Simulation summary

Crystal; Space group; Theory; Result
Hf2MnPd; P4/mmm; r2SCAN; "mean net atomic charge of Hf from Bader analysis 1.32 e; mean net atomic charge of Mn from Bader analysis -1.21 e; mean net atomic charge of Pd from Bader analysis -1.44 e"
orthorhombic SnZn3Sr2; Fmmm; r2SCAN; "R at λ = 450 nm 32 %; R at λ = 550 nm 59 %; R at λ = 633 nm 66 %; R at λ = 650 nm 66 %"
orthorhombic AgNi2Ca2; Immm; r2SCAN; "R at λ = 450 nm 51 %; R at λ = 550 nm 53 %; R at λ = 633 nm 51 %; R at λ = 650 nm 51 %"
cubic AlCuLaCa; F-43m; r2SCAN; "unscreened intraband plasma energy 4.10 eV; lowest plasmon energy ħω_pl 11.51 eV; solar absorptance of an opaque sample 43 %; T_lum (film thickness 10 nm) 22 %; absorptive part ε_2 of the interband dielectric function averaged from 800 to 2500 nm 25"
triclinic VSb3P6O24; P1; r2SCAN+U; "elastic stiffness C44 59.0 GPa; elastic stiffness C55 57.4 GPa; elastic stiffness C66 57.1 GPa; elastic stiffness C14 -7.6 GPa; elastic stiffness C15 -0.6 GPa; elastic stiffness C16 0.5 GPa"
monoclinic FeF2·2H2O; C2/m; r2SCAN+U+rVV10; "average Bader volume per Fe atom 9.6 Å³; average Bader volume per O atom 16.2 Å³; average Bader volume per H atom 1.6 Å³; average Bader volume per F atom 14.1 Å³"
monoclinic Ba6N3Br2Cl; C2/m; r2SCAN+rVV10; "electric field gradient V_zz at Br 3.98 ×10²¹ V/m²; EFG asymmetry (Br) 0.04; Br quadrupolar coupling magnitude 29.7 MHz; frequency of the uppermost Br NQR line 14.8 MHz; electric field gradient V_zz at Cl 1.98 ×10²¹ V/m²; EFG asymmetry (Cl) 0.07"
monoclinic Sr2AgP2O8; C2/m; HSE06; calculated smallest direct band-gap energy E_g,dir 2.32 eV